DFT results

## reaction Rh(EtCp)(CO)* → Rh(EtCp)* + CO* on Rh(111)
harmonic transition-state theory on rev-vdW-DF2 results
remark: this method missed its lab check on barriers
log10 of the forward rate coefficient in s⁻¹ at 200 °C: 11.5
log10 of the forward rate coefficient in s⁻¹ at 300 °C: 11.7
log10 of the forward rate coefficient in s⁻¹ at 400 °C: 11.9
log10 of the reverse rate coefficient in s⁻¹ per surface site at 300 °C, for unit coverages of the reacting species: 10.9

## iridium (Ir) [Fm-3m, #225], [100] tensile test at a constant confining pressure of 8 GPa, other stresses relaxed, stress and strain measured from the hydrostatically compressed state
r2SCAN results
remark: past the first instability in r2SCAN
enthalpy per atom at 27.5% tensile strain relative to zero strain: 947.1 meV atom⁻¹
enthalpy per atom at 30% tensile strain relative to zero strain: 1056.6 meV atom⁻¹
enthalpy per atom at 32.5% tensile strain relative to zero strain: 1163.4 meV atom⁻¹

## amorphous Al2O3 with 7.2 OH per nm², reaction O-H* + MoO2Cl2 → O-MoO2Cl* + HCl at a full inhibitor layer of CF3C2H4SH (bound by CF3C2H4SH + OH* → C3H4SF3* + H2O; 2.7 per nm²), 1.11 nm² cell
rev-vdW-DF2//r2SCAN+rVV10 results
remark: not checked against measurements; an unconfirmed saddle; one patch of a glass that a learned potential made; the slab has a lower form
E$_{TS}$ relative to the separated reactants: 0.18 eV
transition-state energy relative to the adsorbed state: 1.36 eV

## an N vacancy in a stack of amorphous ZrO2 between TiN(001) electrodes with 5.2 more O per nm², 4.3 Å inside the electrode from interface 1, at a site bonded to 6 Ti, 8.6×10¹³ per cm²
HSE06 results
remark: one site in one model; only its sign was checked against measurements
ΔΦ$_{e}$, positive for increasing effective work function: 0.03 eV

## wurtzite AlN alloyed with La at 16.7% of the cation sites, (0001) film, -2% epitaxial strain, one Al$_{40}$La$_{8}$N$_{48}$ SQS supercell
r2SCAN results
remark: not checked against measurements
lattice parameter a: 3.186 Å
unit-cell parameter c: 5.269 Å

## Ru(acac)2(CO) adsorbed on Ru(0001), acac: acetylacetonate
rev-vdW-DF2 results
remark: this method missed its lab check
formation energy referenced to solid Ru and gas-phase CH$_{4}$, H$_{2}$O and H$_{2}$: 9.40 eV

## Ti impurity in the Σ19 (116)[1-10] symmetric tilt boundary of bcc molybdenum, Mo-site substitution, solute areal density 3.27 nm⁻²
r2SCAN results
shortest titanium-molybdenum distance: 2.61 Å
Bader charge of the Ti solute: 1.26 e
Δδ$_{n}$ (normal expansion, relative to clean GB): -0.03 Å

## the reaction Si3H8* + Br* → SiH3SiH2SiH2* + HBr* on Si-terminated TaSi2(10-12)
RPBE//rev-vdW-DF2 results
remark: not checked against measurements
surface reaction energy ΔE, each adsorbate in its own cell: 0.57 eV

## N_O defect in a-In-Ga-Zn-O with a cation ratio of In:Ga:Zn = 2:1:3, at an O site with original Zn–O bonds of 1.98 and 2.08 Å and In–O bonds of 2.17 and 2.22 Å
HSE06 results
remark: a learned potential made the glass; not checked against measurements, and a related check on crystals missed; a single hole may be bound too weakly; one site in one model
correlation energy U including structural relaxation: 0.21 eV

## the aqueous cleavage of the Si-Si bond of SiH2-SiH2 in the ring SiH2(SiH2)3 (a cluster model of amorphous silicon) by F⁻, 3 further explicit waters, etchant at 1 mol/L, associative path
ωB97M-V/SMD//B3LYP-D4 results
remark: this method missed its lab check
in vacuo electronic energy contribution to the free energy of activation at 25 °C: -83.7 kJ mol⁻¹
continuum solvation contribution to the Gibbs energy of activation at 25 °C: 67.9 kJ mol⁻¹
ZPE part of the Gibbs barrier (25 °C): 9.9 kJ mol⁻¹
thermal enthalpy contribution to the Gibbs free energy of activation at 25 °C: -2.0 kJ mol⁻¹
activation entropy term −TΔS‡ at 25 °C: 57.6 kJ mol⁻¹

## SiH2F2 adsorbed on Si-terminated Mo3Si(110)
r2SCAN+rVV10//rev-vdW-DF2 results
remark: the same calculation in rev-vdW-DF2 missed its lab check on binding energies
Gibbs free energy change on adsorption (harmonic) at 200 °C and 10 Pa: -0.37 eV
Gibbs free energy change on adsorption (harmonic) at 300 °C and 10 Pa: -0.10 eV
Gibbs free energy change on adsorption (harmonic) at 400 °C and 10 Pa: 0.16 eV

## amorphous InGaZnO4 of low density (5.24 g/cm³), O atom (bonded to 2 In and 2 Zn; 3.67 Å from the defect) at an O vacancy (charge 0; the missing O was bonded to 2 In and 2 Zn; nearest metals In at 1.7 Å, Zn at 1.9 Å, In at 2.1 Å, Zn at 2.1 Å and Ga at 3.4 Å)
LAK on r2SCAN geometries results
remark: such values missed their lab check; a learned potential made the glass; the sign means little, as η is near 1
C_Q (e²qQ/h) of ¹⁷O: 2.27 MHz

## m-hafnium dioxide, $\mathrm{Va_{O}}$ defect, charge +1, spin 1/2, on the O site with 3 Hf at a mean 2.08 Å, about C1 symmetry, nucleus: Hf with 6 O at 2.03 to 2.22 Å, 3.44 Å from the atom with the most spin
PBEsol on HSE06 geometries results
site spin magnetisation (Voronoi-cell integration): 0.182 electrons

## the reaction acac* → CH3CCHC(CH3)O* + O* on Al/Sc-terminated Al3Sc(111), acac: acetylacetonate
RPBE//rev-vdW-DF2 results
forward activation barrier from the adsorbed reactant: 0.64 eV

## LaTe2 [Pma2], r2SCAN structure, axes b < a < c
HSE06 results
remark: without dispersion, so weakly bound layers or chains may lie too far apart; its Fermi surface is small, so slight doping could change this greatly
ballistic conductance per unit area across the (111) plane: 0.00763 ×10¹⁵ S/m²

## Mo(NtBu)2(NMe2)2 adsorbed on Si0.5Ge0.5(100)-(2×1), with one H on each dimer atom, not dissociated, surface concentration 0.41E14 cm-2
ωB97M-V//r2SCAN+rVV10 results
remark: not checked against measurements; one random arrangement of the alloy
E$_{slab}$+ads − E$_{slab}$ − E$_{ads}$,free: -0.87 eV

## C [Fd-3m], Y on C's site
r2SCAN results
Bader charge of the Y atom in charge state +2: 1.65 e
Bader charge of the Y atom in charge state +1: 1.63 e
Bader charge of the Y atom in charge state 0: 1.60 e
Bader charge of the Y atom in charge state -1: 1.55 e

## clean (110) facet of W, reaction [S]* + SiH(NMe2)3 → NMe2* + [S]SiH(NMe2)2* (SiH(NMe2)3 = tris(dimethylamino)silane) at a full inhibitor layer of butanethiol (bound by BuSH → C4H9* + S* + ½ H2; 2.7 per nm²), 1.48 nm² slab cell, gas phase at 10 Pa
transition-state theory on optB88-vdW//r2SCAN+rVV10 results
remark: not checked against measurements; an unconfirmed saddle; the product can fall back, so it assumes a further step that takes 1 s; the separated products may be too high; with estimated vibrations
log10 of the net rate per site in s⁻¹ at 150 °C, for this reaction in the absence of competing ones: -26.5
log10 of the net rate per site in s⁻¹ at 250 °C, for this reaction in the absence of competing ones: -23.6
log10 of the net rate per site in s⁻¹ at 350 °C, for this reaction in the absence of competing ones: -22.6

## Cu$_{2}$O(100) with a bridging OH density of 5.6 nm⁻², as a model of the native oxide on Cu, bis(acetylacetonato)dicarbonylruthenium adsorbed, surface cell area 1.43 nm²
HSE06-D3(BJ)//r2SCAN+rVV10 results
remark: not checked against measurements
molecular adsorption energy (negative if bound): -1.20 eV

## Al$_{3}$Ni$_{5}$ [Cmmm, #65], 0.2 at.% Ni excess, a < b
PBEsol + dilute-defect thermodynamics results
remark: the same calculation in r2SCAN missed its lab check on diffusion in compounds; a lower path may exist; a lower form of the defect may exist
apparent a-axis diffusion activation energy at 300 °C, Ni antisite–vacancy complex mechanism, formation plus migration: 3.36 eV

## 4H-SiC with SiO$_{2}$ films on its polar faces (model 4), O atom (bonded to 2 Si at 1.63 to 1.64 Å with an angle of 133°; 5.0 Å into the amorphous SiO2 from the interface at the Si face (0001) of 4H-SiC) in a stack
HSE06 results
remark: one small model of the interface
ground-state intrinsic atomic orbital charge q$_{IAO}$ of O: -0.91 e

## ZrAl [Cmcm], Al on Zr's site paired with one Zr vacancy
r2SCAN results
remark: not checked against measurements; its lowest form is Al vacancy plus 2 × Al on Zr's site; uses lower magnetic states in which it wasn't relaxed
binding energy of the complex (energy released on pairing) for Al vacancy and 2 × Al on Zr's site: 0.90 eV

## bare RuAl(110) surface, surface Ru atom (bonded to 6 Al and 4 Ru, and to 2 F of the adsorbate; 0.1 Å above the adsorbate-free surface's top heavy atom) beside reacted hexafluorobutadiene (split into 3 × F (on Al and Ru) and C4F3 (on Al and Ru)), surface concentration Γ = 1.00 nm⁻²
RPBE ΔSCF on r2SCAN+rVV10 geometries results
remark: its lab check passed, but had no case like this; its calibration, in a metal, may not carry over; other products may be lower
binding energy of the Ru 3d5/2 photoemission line (zero at the Fermi level, calibrated using one measured line): 278.75 eV

## vacuum-separated ZrO$_{2}$ (001) slab containing 3 cation layers and constructed from the monoclinic structure (space group P21/c), clean surface
r2SCAN+rVV10 results
remark: not checked against measurements; it may have no barrier to the lower form; only metastable; the k-mesh can miss a band edge
electron affinity (E$_{vac}$ − bulk E$_{C}$), higher-E$_{vac}$ face: 3.53 eV
E$_{ea}$ relative to the bulk conduction-band edge (face with the lower vacuum energy): 3.30 eV